Calculated properties

Formula, Symmetry, Theory, Result
AgS₇SiY₃, P6₃, r²SCAN, rms atomic displacement of silver per Cartesian direction at 298 K 0.107 Å; rms atomic displacement of yttrium per Cartesian direction at 298 K 0.091 Å; rms atomic displacement of silicon per Cartesian direction at 298 K 0.081 Å; rms atomic displacement of sulfur per Cartesian direction at 298 K 0.089 Å
Au₂Ba₄O₈Sr, I4/mmm, r²SCAN, calculated bandgap 1.6 eV